Calculated properties

At the r2SCAN level, a single additional Pd atom in WN (Pm$\bar{3}$m, cubic) (having replaced one W by kick-out, that W pushed off its site) shows a Bader charge of Pd of 0.33 e, a magnetic moment of Pd of 0.24 μB, a relaxation volume of 9.6 Å³ and a shortest Pd-N distance of 2.09 Å. At the r²SCAN on r²SCAN+rVV10 geometries level, a surface Pd atom (bonded to 9 Pd, and to F of the adsorbate; level with the adsorbate-free surface's top heavy atom; one of 8 alike) beside reacted ClF3 (split into Cl (on Pd) and 3 × F (on Pd)) on clean Pd(111) surface (at a coverage of 0.95/nm²) (remark: other products may be lower) shows a Bader charge of Pd (ground state) of 0.17 e, a Bader charge of Pd (with the core hole, counting its charge) of 0.30 e and a range of the initial-state Pd 3d5/2 shifts over the like atoms (highest less lowest) of 0.42 eV.